| Formula | Space group | System | Method | Remark | Result |
|---|---|---|---|---|---|
| scandium sesquitelluride | P21/m, No. 11 | mobile holes (h⁺) | HSE06+SOC | - | Seebeck coefficient at 600 K (doping 1e+18 per cm³) 452 μV/K; Seebeck coefficient at 600 K (doping 1e+19 per cm³) 307 μV/K; Seebeck coefficient at 600 K (doping 1e+20 per cm³) 132 μV/K |
| Al2ZnB28 | P1, No. 1 | mobile holes (h⁺) | r²SCAN+SOC | The undoped crystal's own electrons and holes change the coefficient by 10 μV/K or more up to 10¹⁹ per cm³ at 900 K, and the second set's often at heavier doping and lower temperature too. Those values hang on the gap, and on giving electrons and holes the same relaxation time. r2SCAN usually makes a gap too narrow. HSE06 gives these bands a gap of 1.27 eV | Seebeck coefficient at 600 K (doping 1e+18 per cm³) 649 μV/K; Seebeck coefficient at 600 K (doping 1e+19 per cm³) 460 μV/K; Seebeck coefficient at 600 K (doping 1e+20 per cm³) 265 μV/K; Seebeck coefficient at 600 K (doping 1e+21 per cm³) 90 μV/K |
| α-MoO3 | Pnma | electrons | HSE06+SOC | - | Seebeck coefficient at 600 K (doping 1e+18 per cm³) -684 μV/K; Seebeck coefficient at 600 K (doping 1e+19 per cm³) -486 μV/K; Seebeck coefficient at 600 K (doping 1e+20 per cm³) -290 μV/K; Seebeck coefficient at 600 K (doping 1e+21 per cm³) -109 μV/K |
| Hg4Te2SeS | I-42m | holes | r²SCAN+SOC | The undoped crystal's own electrons and holes change the coefficient by 10 μV/K or more up to 10¹⁹ per cm³ at 300 K, up to 10²⁰ at 600 K and up to 10²⁰ at 900 K, and the second set's often at heavier doping and lower temperature too. Those values, of which some even have their sign reversed, hang on the gap, and on giving electrons and holes the same relaxation time. r2SCAN usually makes a gap too narrow. HSE06 gives these bands no gap | Seebeck coefficient at 600 K (doping 1e+18 per cm³) -40 μV/K; Seebeck coefficient at 600 K (doping 1e+19 per cm³) 17 μV/K; Seebeck coefficient at 600 K (doping 1e+20 per cm³) 160 μV/K; Seebeck coefficient at 600 K (doping 1e+21 per cm³) 75 μV/K |